Computed values

| Crystal | Space group | Case | Theory | Calculated electronic band gap [eV] | lab value |
|---|---|---|---|---|---|
| ZrSr3Se5 | Pnma | - | DFT-r2SCAN | 1.78 | - |
| ZrSbF7 | Cmme | - | DFT-HSE06 | 5.01 | - |
| ZrHfFeS5 | C2/m | - | HSE06+D3 | 1.56 | - |
| InTiO3 | C2/m | - | r²SCAN+U | 1.74 | - |
| Zr2YLiN4 | R-3m | - | DFT-HSE06 | 2.34 | - |
| Be7Mg3H20 | P2_1 | - | r²SCANh | 5.45 | - |
| Au2VN | Pm | - | DFT-r2SCAN | 0.00 | - |
| Zr3ScN5 | C2/m | without spin polarization | DFT-r2SCAN | 0.37 | - |
| Al3IrMo | Pm-3m | - | DFT-r2SCAN | 0.00 | - |
| VTaTi2N6 | P222_1 | - | DFT-r2SCAN | 0.00 | - |
| rutile germanium(IV) oxide | P4_2/mnm | - | GW (G₀W₀@r²SCAN) | 4.50 | band gap = 4.68 eV (rutile) |
| beryllium difluoride (BeF2) | P4_2/mnm | - | r²SCAN0 | 11.72 | - |
| ordered Na0.8Li0.2H | Immm | - | DFT-HSE06 | 4.85 | - |
| InZnSbTe | R3m | - | r²SCAN+rVV10 | 0.00 | - |
| MoInO3 | R3c | - | r²SCAN+U | 1.20 | - |
| FeNb2 | P-3m1 | - | DFT-r2SCAN | 0.00 | - |